First-principles data

According to r2SCAN, sulfur on the tellurium sublattice at the Te-core 30° Shockley partial dislocation in ZnTe (zinc telluride) in F$\bar{4}$3m (b = 1/6⟨112⟩, ξ ∥ ⟨110⟩, slip plane (111), lowest-energy core configuration found, one defect every 17.3 Å along the line) has a distance from S to its nearest atom (at the core, charge 0) of 2.29 Å, a Löwdin charge of S (at the core, charge 0) of -1.06 e, a distance of its best site from the core's centre (charge 0) of 2.1 Å and an excess Voronoi volume of its best site in the clean core (charge 0) of 8.0 %. According to PBEsol, S_i at the 1/2⟨110⟩ 60° dislocation in Pt in Fm$\bar{3}$m (b = 1/2⟨110⟩, line direction ⟨110⟩, slip plane (111), defect spacing of 8.3 Å along the line) has a distance from S to its nearest atom (at the core) of 2.24 Å, a Löwdin charge of S (at the core) of 0.13 e, a distance of its best site from the core's centre of 1.9 Å and an excess Voronoi volume of its best site in the clean core of 5.4 %.